Simulation summary

We ran r2SCAN on Zr6RhPt in R-3 and found that its nearest neighbours (Zr–Zr) is 2.71 Å, its nearest neighbours (Zr–Rh) is 2.98 Å and its nearest neighbours (Zr–Pt) is 2.99 Å.
We ran r2SCAN on TiGaAl2 in I4/mmm and found that its elastic constant (C11) is 209 GPa, its elastic constant (C12) is 104 GPa, its elastic constant (C13) is 44.6 GPa, its elastic constant (C33) is 236 GPa, its elastic constant (C44) is 96.3 GPa and its elastic constant (C66) is 141 GPa.